Task: estimate the r²SCAN result for Zr4BN [Imma].
Answer: crystal density 6.12 g/cm^3, energy relative to competing phases 49 meV per atom, cohesive energy 6.52 eV atom⁻¹ and electronic DOS g(E_F) 0.34 per eV per atom